Calculations on a surface Co atom (bonded to 9 Co, and to Se of the adsorbate; 0.1 Å above the adsorbate-free surface's top heavy atom; one of 3 alike) beside reacted H2Se (split into Se (on Co) and 2 × H (on Co)) on pristine Co(0001) (adsorption density 1.19 nm⁻²) with PBEsol ΔSCF on r²SCAN+rVV10 geometries (remark: its lab check passed, but had no case like this; its calibration, in a metal, may not carry over; other products may be lower; about the mean of a spin-split line) yield a Co 2p3/2 core-level binding energy (CLBE, Fermi-level reference, aligned to one measured peak) of 778.21 eV.

With r²SCAN ΔSCF on r²SCAN+rVV10 geometries, we obtain for a Co atom (bonded to 4 C and Co, and to Ru and Al of the surface) of intact adsorbed dicobalt hexacarbonyl tert-butylacetylene on bare RuAl (110) substrate (adsorption density 1.00 nm⁻²) (remark: its lab check passed, but had no case like this; partly dissociated, with a bond stretched by over 18%; its calibration, in a metal, may not carry over; at best metastable, as a reacted form is lower; less sure for a transition metal in a compound) a Co 2p3/2 core-level binding energy (CLBE, Fermi-level reference, aligned to one measured peak) of 778.61 eV.

Calculations on a Co atom (bonded to 4 C, and to Ir of the surface) of intact adsorbed dicobalt hexacarbonyl tert-butylacetylene on pristine Ir(111) (adsorption density 0.63 nm⁻²) with PBEsol ΔSCF on r²SCAN+rVV10 geometries (remark: its lab check passed, but had no case like this; partly dissociated, with a bond stretched by over 18%; its calibration, in a metal, may not carry over; at best metastable, as a reacted form is lower; less sure for a transition metal in a compound) yield a Co 2p3/2 core-level binding energy (CLBE, Fermi-level reference, aligned to one measured peak) of 778.78 eV.

With r²SCAN ΔSCF on r²SCAN+rVV10 geometries, we obtain for a surface Co atom (bonded to 7 Si, and to Mo of the adsorbate; 0.8 Å below the adsorbate-free surface's top heavy atom) beside intact adsorbed MoOCl4 on adsorbate-free CoSi2(111) cut to expose an intact Si-Co-Si sandwich layer (adsorption density 0.91 nm⁻²) (remark: its lab check passed, but had no case like this; partly dissociated, with a bond stretched by over 18%; its calibration, in a metal, may not carry over; at best metastable, as a reacted form is lower) a Co 2p3/2 core-level binding energy (CLBE, Fermi-level reference, aligned to one measured peak) of 778.41 eV.

With RPBE ΔSCF on r²SCAN+rVV10 geometries, we obtain for a Co atom (bonded to H and 4 C, and to 3 Rh of the surface) of intact adsorbed CoCp2 on pristine Rh(111) (adsorption density 1.01 nm⁻²) (remark: its lab check passed, but had no case like this; partly dissociated, with a bond stretched by over 18%; includes a rearrangement of the slab; its calibration, in a metal, may not carry over; about the mean of a spin-split line; less sure for a transition metal in a compound) a Co 2p3/2 core-level binding energy (CLBE, Fermi-level reference, aligned to one measured peak) of 777.70 eV.

Calculations on a Co atom (in C3HCoNO4; bonded to 3 C and N, and to Si of the surface) of reacted Co(CO)3(NO) (turned into C3HCoNO4 (with H from the slab, on Si)) on Si(100)-(2×1):H,OH with one of each on every dimer and all OH along the same edge of the row (adsorption density 0.85 nm⁻²) with PBEsol ΔSCF on r²SCAN+rVV10 geometries (remark: its lab check passed, but had no case like this; the surface is metastable, as it has a lower form; its calibration, in a metal, may not carry over; other products may be lower; less sure for a transition metal in a compound) yield a BE(Co 2p3/2) relative to E_vac of the surface prior to adsorption (single-line experimental calibration) of 784.62 eV.

Calculations on a Co atom (bonded to 3 C and N, and to 2 Ru of the surface) of intact adsorbed Co(CO)3(NO) on pristine Ru(0001) (adsorption density 0.99 nm⁻²) with r²SCAN ΔSCF on r²SCAN+rVV10 geometries (remark: its lab check passed, but had no case like this; partly dissociated, with a bond stretched by over 18%; its calibration, in a metal, may not carry over; less sure for a transition metal in a compound) yield a Co 2p3/2 core-level binding energy (CLBE, Fermi-level reference, aligned to one measured peak) of 779.16 eV.

With RPBE ΔSCF on r²SCAN+rVV10 geometries, we obtain for a Co atom (in C5H5Co; bonded to 5 C, and to 3 Pt of the surface) of the adsorbed product of the step Co(C5H5)(CO)* → Co(C5H5)* + CO* (earlier: CoCp(CO)2 dissociates at its bond to CO) on pristine Pt(111) (adsorption density 0.94 nm⁻²) (remark: its lab check passed, but had no case like this; the program warned about the relaxation's electronic state; its calibration, in a metal, may not carry over; the product may have lower forms; less sure for a transition metal in a compound) a Co 2p3/2 core-level binding energy (CLBE, Fermi-level reference, aligned to one measured peak) of 778.39 eV.